| crystal | symmetry | system | method | result |
|---|---|---|---|---|
| TiSe2 | P42/mnm | - | hybrid DFT (HSE06) | minimum optical phonon frequency ω_min at the Γ point (imaginary modes negative) -67.19 cm⁻¹ |
| Sr3Ag2Mg2P4 | P-3m1 | -1% biaxial strain in the (10-10) plane | DFT (PBEsol) | minimum optical phonon frequency ω_min at the Γ point (imaginary modes negative) 58.10 cm⁻¹ |
| monoclinic Ga3P2Sb | No. 8 | at the lattice parameters of Ga3As2Sb | CHGNet 0.3.0 (machine-learned potential) | minimum optical phonon frequency ω_min at the Γ point (imaginary modes negative) 42.49 cm⁻¹ |
| In2AlBP4 | Amm2 | - | PET-OMAD-S (machine-learned potential) | minimum optical phonon frequency ω_min at the Γ point (imaginary modes negative) 58.79 cm⁻¹ |
| monoclinic Ni2Pd2V | No. 12 | - | hybrid DFT (HSE06) | minimum optical phonon frequency ω_min at the Γ point (imaginary modes negative) 154.1 cm⁻¹ |
| hexagonal Mo2P3 | No. 187 | - | DFT (PBEsol) | minimum optical phonon frequency ω_min at the Γ point (imaginary modes negative) 144.1 cm⁻¹ |
| tetragonal Cu8Rh | No. 139 | - | GFN1-xTB (tight binding) | minimum optical phonon frequency ω_min at the Γ point (imaginary modes negative) 86.58 cm⁻¹ |
| cubic CdScLaMg | No. 216 | uniaxial strain ∥ [100]: +2%, transverse dimensions constant | SevenNet-0 (machine-learned potential) | minimum optical phonon frequency ω_min at the Γ point (imaginary modes negative) 69.83 cm⁻¹ |
| rhombohedral RhK2CsCl6 | No. 148 | under an applied pressure of 6 GPa | hybrid DFT (HSE06) | minimum optical phonon frequency ω_min at the Γ point (imaginary modes negative) 33.79 cm⁻¹ |
| rhombohedral IrKSe2 | No. 166 | - | PET-OMAD-S (machine-learned potential) | minimum optical phonon frequency ω_min at the Γ point (imaginary modes negative) 100.5 cm⁻¹; average κL at 300 K 3.895 W/(m·K); κ_lat ⊥ c at 300 K 5.242 W/(m·K); lattice thermal conductivity in the c direction at 300 K 1.201 W/(m·K); directionally averaged lattice thermal conductivity at 300 K without isotope scattering 3.939 W/(m·K) |
| orthorhombic CuIrLaCa | No. 38 | - | DFT (PBEsol) | minimum optical phonon frequency ω_min at the Γ point (imaginary modes negative) 87.72 cm⁻¹; dimensionless electron–phonon coupling λel-ph 0.277; electron MFP at 300 K 7.622 nm |
| LuAuOS | Cmme | - | DFT (PBEsol) | minimum optical phonon frequency ω_min at the Γ point (imaginary modes negative) 25.49 cm⁻¹ |
| orthorhombic Rh2Re | No. 63 | (010) plane strained biaxially by -1% | SevenNet-0 (machine-learned potential) | minimum optical phonon frequency ω_min at the Γ point (imaginary modes negative) 29.35 cm⁻¹ |
| PtAl5 | P-3m1 | - | PET-OMat-S (machine-learned potential) | minimum optical phonon frequency ω_min at the Γ point (imaginary modes negative) 57.12 cm⁻¹ |
| rhombohedral Ti2CO | No. 160 | - | hybrid DFT (HSE06) | minimum optical phonon frequency ω_min at the Γ point (imaginary modes negative) 234.2 cm⁻¹ |
| trigonal Y3As2Bi | No. 164 | - | hybrid DFT (HSE06) | minimum optical phonon frequency ω_min at the Γ point (imaginary modes negative) 82.97 cm⁻¹ |